{"formula": "monoclinic HfO2", "sg": "P21/c", "case": "La on Hf's site next to Ta on Hf's site, charge +1, spin 1/2, about C1 symmetry, nucleus: Ta with 7 O at 1.89 to 2.23 Å, part of the defect, 3.91 Å from the atom with the most spin", "xc": "PBEsol on HSE06 geometries", "remark": "transition-metal guests' couplings missed their lab check; the PAW potential made test molecules' isotropic parts too large; the isotropic part lacks core polarization", "isotropic part a_iso of the ¹⁸¹Ta hyperfine tensor [MHz]": -1.02}